DFT results

HfZrCSb (P6<sub>3</sub>mc, no. 186) / r2SCAN meta-GGA / intraband plasma frequency: 5.04 eV / rms Fermi velocity ⟨v_F²⟩^(1/2): 6.14 ×10⁵ m/s / bulk resistivity × electron mean free path: 12.3 ×10⁻¹⁶ Ω m² / minimum plasma frequency: 4.21 eV / maximum plasma energy ħω_p: 5.41 eV / best-axis ρλ: 10.6 ×10⁻¹⁶ Ω m²
La-Rh-Pt-Al compound LaRhPtAl<sub>5</sub> (Imm2, no. 44) / r2SCAN meta-GGA / platinum 5d occupation number per atom: 9.0 / occupied Pt 5d band center relative to the Fermi level: -4.50 eV / aluminum 3p occupation number per atom: 2.1 / occupied Al 3p band center relative to the Fermi level: -3.50 eV